Si: the Si(001) surface with 1 N, 1 O and 1 Si added, structure adb1c7; PBEsol; energy referenced to the starting point: -1.37 eV